Calculated properties

With PET-OMat-S (machine-learned potential), we obtain for marcasite-type FeSe₂ [Pnnm] ([010] axis strained uniaxially by -1.2%) a strain energy of 2.044 meV/atom and an applied uniaxial stress (σ > 0 for tension) of -3.341 GPa.
With PBE+D3(BJ), we obtain for ZrSe2 [P-3m1] (+2% uniaxial strain along [1-100], other dimensions held) a strain energy of 3.027 meV/atom and an applied uniaxial stress (σ > 0 for tension) of 2.205 GPa.